Simulation summary

We ran ωB97X-D3(BJ) on the gas-phase oxidative addition of CH3OH to IrCl(CO)2 to form IrH(CH3O)Cl(CO)2 and found that its net atomic charge of Ir in the product from Hirshfeld population analysis is 0.25 e.
We ran ωB97X-D3(BJ) on the oxidative addition step Ir(acac)(CO)2 (g) + H2S (g) → IrH(acac)(SH)(CO)2 (g) (acac: acetylacetonate) and found that its net atomic charge of Ir in the product from Hirshfeld population analysis is 0.21 e.
When the gas-phase insertion IrH(CO)4 + SiCl2 → Ir(SiHCl2)(CO)4 is calculated with ωB97X-D3(BJ), the net atomic charge of Ir in the product from Hirshfeld population analysis is -0.03 e and the net atomic charge of Si in the product from Hirshfeld population analysis is 0.21 e.
We ran ωB97X-D3(BJ) on the gas-phase oxidative addition of CH4 to IrCl3 to form IrH(CH3)Cl3 (remark: a species has a lower, rearranged form) and found that its net atomic charge of Ir in the product from Hirshfeld population analysis is 0.35 e.